| Crystal | Symmetry | System | Method | Remark | log₁₀ solubility of He (He/host atomic ratio) at 100 °C | log₁₀ solubility of He (He/host atomic ratio) at 400 °C | log₁₀ solubility of He (He/host atomic ratio) at 800 °C |
|---|---|---|---|---|---|---|---|
| aluminium (Al) | Fm$\bar{3}$m | $\mathrm{He_{i}}$, at 1 bar He, assuming no compound formation | RPBE on rescaled r2SCAN geometries | not checked against measurements | -55.3 | -33.1 | -22.7 |